DFT results

Compound & Symmetry & System & Method & Quadrupole coupling eQVzz/h of ²⁷Al [MHz] & Net spin on the atom (in its Voronoi cell) [electrons] \\
\hline
wurtzite AlN & P63mc & Ca on Al's site next to Y on Al's site, charge +1, spin 1, about Cs symmetry, nucleus: Al with 4 N at 1.85 to 1.90 Å, 1.9 Å from the atom with the most spin, mean of 2 alike & DD-PBE0 on HSE06 geometries & 6.61 & -0.005 \\
α-Al$_{2}$O$_{3}$ & #167 & Ta substituting for Al, charge 0, spin 1, about C3 symmetry, nucleus: Al with 6 O at 1.84 to 1.97 Å, 2.85 Å from the atom with the most spin, mean of 3 alike & DD-PBE0 on HSE06 geometries & -2.21 & 0.006 \\